First-principles data

Calculations on Au2CuSn in R3m ((10-10)-plane biaxial strain: -1.5%) with r²SCAN (remark: without LO-TO splitting) yield a top optical phonon of 179 cm⁻¹. With r²SCAN, we obtain for ZrSnO4 in Cmmm (under 8 GPa) (remark: without LO-TO splitting) a top optical phonon of 808 cm⁻¹. Calculations on Rb2AuH5 in I4mm (ε_biax = +3.6% in the (001) plane, all other strains zero) with HISS+SOC (remark: without LO-TO splitting) yield a top optical phonon of 2144 cm⁻¹. Calculations on Zr2VS2Se4 in P3m1 with rVV10 (remark: without LO-TO splitting) yield a top optical phonon of 316 cm⁻¹.